DFT results

DFT (r2SCAN) gives Zr4NiSn (No. 124) a Ni magnetic moment of 0.13 μB.
DFT (r2SCAN) gives Y2NiRh3Ge4 (No. 115) a Ni magnetic moment of 0.52 μB.
DFT (r2SCAN) gives YCoRh2B (P4/mmm) an Y magnetic moment of -0.07 μB, a Co magnetic moment of 1.18 μB, a Rh magnetic moment of 0.06 μB and a B magnetic moment of -0.05 μB.
r²SCAN+U gives ZnCrF5 (C2/c) a Cr magnetic moment of 2.40 μB.
r²SCAN+U+rVV10 predicts that Fr2MoCl6 (Fm-3m) has a Mo magnetic moment of 1.45 μB.
DFT (r2SCAN) gives GdAl3C3 (No. 194) a Gd magnetic moment of 6.94 μB.
r²SCAN+rVV10 predicts that MnCrSe4 (No. 10) has a Mn magnetic moment of 3.26 μB and a Cr magnetic moment of 2.72 μB.
DFT (r2SCAN) gives Mn2CuAl (No. 99) a Cu magnetic moment of 0.05 μB and an Al magnetic moment of 0.05 μB.
r²SCAN+rVV10 predicts that CuPt2F12 (No. 2) has a Cu magnetic moment of 1.00 μB and a Pt magnetic moment of 0.27 μB.
DFT (r2SCAN) predicts that NpRh2Ge2 (I4/mmm) has a Np magnetic moment of 3.82 μB and a Rh magnetic moment of 0.05 μB.
DFT (r2SCAN) gives Zr3MoCo8 (No. 160) a Mo magnetic moment of 1.19 μB.
r²SCAN+rVV10 predicts that RbScPuBr6 (No. 163) has a Sc magnetic moment of 0.30 μB and a Pu magnetic moment of 5.23 μB.
DFT (r2SCAN) gives Fe6CoPd12 (R-3) a Fe magnetic moment of 3.35 μB and a Co magnetic moment of 2.25 μB.
DFT (r2SCAN) gives BaNiPuS3 (No. 63) a Ni magnetic moment of -0.70 μB and a Pu magnetic moment of 4.45 μB.
r²SCAN+rVV10 gives RbLiOsCl6 (P312) an Os magnetic moment of 1.20 μB and a Cl magnetic moment of 0.05 μB.
DFT (r2SCAN) predicts that cubic GaV4Se8 has a V magnetic moment of 1.28 μB.
DFT (r2SCAN) predicts that LaMgSi (P4/nmm) has a La magnetic moment of 0.30 μB and a Si magnetic moment of -0.04 μB.
r²SCAN+U gives NaCe(CO3)2 (No. 26) a Ce magnetic moment of 0.96 μB.
r²SCAN+U gives Na2CoCl6 (No. 14) a Co magnetic moment of 1.51 μB.
DFT (r2SCAN) predicts that Tl4CaPu3O12 (No. 229) has a Pu magnetic moment of 1.98 μB.
DFT (r2SCAN) gives Ta2MnCo3 (No. 166) a Ta magnetic moment of -0.36 μB, a Mn magnetic moment of 2.51 μB and a Co magnetic moment of 0.79 μB.
DFT (r2SCAN) predicts that Cs3NbF6 (No. 2) has a Nb magnetic moment of 0.99 μB.
DFT (r2SCAN) predicts that CdPa4O10 (No. 87) has a Pa magnetic moment of 0.40 μB.
r²SCAN+U predicts that SrCu(CO3)2 (No. 2) has a Cu magnetic moment of 0.74 μB.
DFT (r2SCAN) gives PaMo2O8 (Cm) a Pa magnetic moment of 0.11 μB.
r²SCAN+U+rVV10 gives K2VBr2Cl4 (I4/m) a V magnetic moment of 0.98 μB.
DFT (r2SCAN) gives VMn3Rh4 (No. 47) a V magnetic moment of 0.19 μB.
DFT (r2SCAN) predicts that CaCuPuSe3 (No. 63) has a Cu magnetic moment of -0.04 μB and a Pu magnetic moment of 4.83 μB.
DFT (r2SCAN) predicts that Eu2InNbO6 (No. 14) has a Eu magnetic moment of 6.62 μB and a Nb magnetic moment of 0.15 μB.
r²SCAN+rVV10 predicts that Y3ScC2 (No. 12) has a Sc magnetic moment of 0.05 μB.
r²SCAN+rVV10 predicts that Tl3La2CeS6 (No. 12) has a Ce magnetic moment of 0.99 μB.
DFT (r2SCAN) gives Ca8Zn2Ga (No. 12) a Zn magnetic moment of 0.13 μB and a Ga magnetic moment of 0.15 μB.